{"formula": "MgCoCrS4", "sg": "Imma", "case": "neutral S vacancy (next to 2 Co, 1 Cr and 1 Mg), 28-atom cell", "xc": "r2SCAN", "remark": "doubtful: the moment doesn't fit the electron count, so bands are partly filled on this k-mesh", "net spin moment of the cell [μB]": 13.89, "largest spin moment on one atom [μB]": 2.882}
{"formula": "Na5NpO6", "sg": "No. 12", "case": "neutral V_Na defect (site 2 of 3), simulation box of 36 atoms", "xc": "PBEsol", "net spin moment of the cell [μB]": 0.984, "largest spin moment on one atom [μB]": 0.080}
{"formula": "CdMgSe3Zn", "sg": "No. 8", "case": "neutral V_Mg defect, simulation box of 36 atoms", "xc": "WC", "remark": "doubtful: the moment doesn't fit the electron count, so bands are partly filled on this k-mesh", "net spin moment of the cell [μB]": 1.534, "largest spin moment on one atom [μB]": 0.321}
{"formula": "InSnI3", "sg": "Cmcm", "case": "Se substituting for I (site 2 of 2), 1 in 18", "xc": "r2SCAN", "net spin moment of the cell [μB]": 0.999, "largest spin moment on one atom [μB]": 0.276}
{"formula": "CuMnSe2Tl", "sg": "No. 119", "case": "Bi_Mn defect, on 1 of 5 sublattice sites", "xc": "LDA", "remark": "not the ground state", "net spin moment of the cell [μB]": 19, "largest spin moment on one atom [μB]": 4.142}
{"formula": "MgNiO2", "sg": "No. 47", "case": "Cl_O defect (next to 4 Mg and 2 Ni), on 1 of 24 sublattice sites", "xc": "r²SCAN+rVV10", "remark": "doubtful", "net spin moment of the cell [μB]": 0.000, "largest spin moment on one atom [μB]": 1.568}
{"formula": "inverse perovskite InNTi3", "case": "Si_Ti defect, on 1 of 24 sublattice sites", "xc": "optPBE-vdW", "remark": "doubtful: the moment doesn't fit the electron count, so bands are partly filled on this k-mesh", "net spin moment of the cell [μB]": 3.071, "largest spin moment on one atom [μB]": 0.180}
{"formula": "Sr2Cu2HfSe5", "sg": "C2/m", "case": "Co substituting for Cu, 25% Co", "xc": "optB86b-vdW+U", "net spin moment of the cell [μB]": 2.001, "largest spin moment on one atom [μB]": 1.937}
{"formula": "stannite Cu2GeSe4Zn", "case": "Fe_Cu defect, on 1 of 8 sublattice sites", "xc": "LDA", "remark": "doubtful: the moment doesn't fit the electron count, so bands are partly filled on this k-mesh", "net spin moment of the cell [μB]": 3.374, "largest spin moment on one atom [μB]": 2.846}
{"formula": "InAl2BN4", "sg": "P-42m", "case": "neutral In vacancy, 32-atom cell", "xc": "r2SCAN", "net spin moment of the cell [μB]": 3, "largest spin moment on one atom [μB]": 0.477}
{"formula": "Cr2Se3", "sg": "No. 163", "case": "Pt_Cr defect (site 2 of 3), on 1 of 16 sublattice sites", "xc": "HISS", "net spin moment of the cell [μB]": 46, "largest spin moment on one atom [μB]": 3.271}
{"formula": "Pb3Se2SnTe2", "sg": "No. 99", "case": "neutral V_Te defect (next to 6 Pb), simulation box of 32 atoms", "xc": "r²SCAN+rVV10", "remark": "doubtful", "net spin moment of the cell [μB]": 0.118, "largest spin moment on one atom [μB]": 0.018}
{"formula": "SnGeSe2", "sg": "Pmn21", "case": "Al substituting for Sn, 25% Al", "xc": "rev-vdW-DF2", "net spin moment of the cell [μB]": 1, "largest spin moment on one atom [μB]": 0.145}
{"formula": "SrGe2O5", "sg": "C2/c", "case": "Rb substituting for Sr, 1 in 4", "xc": "WC", "net spin moment of the cell [μB]": 1, "largest spin moment on one atom [μB]": 0.565}
{"formula": "CaCl2Cs2I2", "sg": "No. 139", "case": "S_Cl defect, on 1 of 10 sublattice sites", "xc": "LDA", "net spin moment of the cell [μB]": 1, "largest spin moment on one atom [μB]": 0.669}
{"formula": "half-Heusler NbIrGe", "sg": "F-43m", "case": "neutral Ge vacancy, 48-atom cell", "xc": "r2SCAN", "net spin moment of the cell [μB]": 2, "largest spin moment on one atom [μB]": 0.141}